H-covered Si(001)-2×1, strained by +3.0% in its plane, neutral P atom on Si's site, 2.51 nm² cell by r2SCAN+rVV10 => avg. P-host bond length (top atomic layer) 2.36 angstrom, mean P–host bond length d$_{avg}$ at a site in the second atomic layer 2.35 angstrom, mean length of the P atom's bonds to the host (in the third atomic layer (between the dimer rows)) 2.41 Å, mean length of the P atom's bonds to the host (in the third atomic layer (under a dimer row)) 2.33 Å, mean length of the P atom's bonds to the host (in the fourth atomic layer (between the dimer rows)) 2.40 Å, mean length of the P atom's bonds to the host (in the fourth atomic layer (under a dimer row)) 2.34 Å
clean (110) face of GaAs, reaction P (adatom) + As (top layer) → P (top layer) + As (adatom) (incorporation of an adatom), 1.35 nm² slab cell by r2SCAN+rVV10 => bond length averaged over the P adatom's bonds to the host lattice 2.29 angstrom, average bond length between P in the topmost layer and the host atoms 2.34 angstrom